First-principles data

## Cu3S2 [R32]
r²SCAN results
cell volume per atom: 15.1 Å3/atom

## tetragonal PbCdSn2Sb4 (lead cadmium tin antimonide) [No. 82], +1.6% biaxial strain in the (001) plane
GGA-PBEsol results
remark: without LO-TO splitting
ω_max(Γ): 167 cm^-1

## cubic Au3VSe4 (gold vanadium selenide) [No. 215], +1.5% biaxial strain in the (110) plane
r²SCAN results
cell volume per atom: 27.6 Å3/atom

## Ca2SiGeO6 [Fm-3m], on the lattice of Sr2SiGeO6
DD-r2SCANH results
theoretical band gap: 4.48 eV

## PdPt3Ag2Ga2 [I4mm]
PBEsol+DMFT results
largest persistent d-electron local moment in the paramagnet: 0.015 Bohr magnetons
max. d-shell μ_inst: 0.695 Bohr magnetons
mass enhancement m*/m: 1.004

## Mg4SSe3 [Pm-3m], at 9 GPa
r²SCAN results
remark: without LO-TO splitting
ω_max(Γ): 302 cm^-1

## orthorhombic ordered Mg0.5Cd0.25Zn0.25Te [No. 25]
mTASK results
reciprocal of the direction-averaged inverse hole effective mass: 0.407 m_e

## orthorhombic ordered Sc0.25Ga0.25Al0.5N [No. 65], +1.5% uniaxial strain along [100]
GGA-PBEsol results
remark: without LO-TO splitting
ω_max(Γ): 730 cm^-1

## monoclinic RuAsS [No. 14], on the lattice of RuAsSe
r²SCAN results
average distance from each atom to its closest neighbor: 2.395 Å
mean distance between the sulfur site and the 4 closest atoms: 2.413 Å

## tetragonal ordered Cd0.25Hg0.25Zn0.5Te [No. 115]
r²SCAN results
reciprocal of the direction-averaged inverse hole effective mass: 0.166 m_e

## hexagonal BaCdOSe [No. 186], +0.75% biaxial strain in the (0001) plane
HSE results
theoretical minimum direct band gap: 2.602 eV

## rhombohedral YZnNS [No. 166]
PET-OMAD-S+D3(BJ) (machine-learned potential) results
cell volume per atom: 16.2 Å3/atom